Simulation summary

We ran r2SCAN on barium monoxide (P63/m) and found that its volume is 32.0 Å³/atom.
When In2Au3Sc2 (R-3m) is calculated with HSE12s, the computed band gap is 0.00 eV.
We ran HSE06 on Ga2Al2As3Sb (C2) (-2% biaxial strain in the (001) plane) and found that its distance from antimony to the furthest atom in its first coordination sphere is 2.616 Å and its lattice strain Δd/d0 of the (001) planes is 1.473 %.
We ran HLE16 on Hg2Cd3Se2Te3 (R3m) (remark: doubtful: the gap is so narrow that the bands may be inverted) and found that its me* is 0.06 m_e.
When SnCd2Mg (P4/mmm) is calculated with r2SCAN (remark: doubtful), the average Fermi velocity is 11.88 10⁵ m/s.
When SnPdF6 (R-3) is calculated with mBEEF, the formation energy from the elements is -2.09 eV atom⁻¹.
We ran PET-OMAD-S (machine-learned potential) on Ti3C2Al MAX phase and found that its volume is 12.4 Å³/atom.
We ran r2SCAN on Rb3GaH6 (Fm-3m) and found that its me* is 0.35 m_e.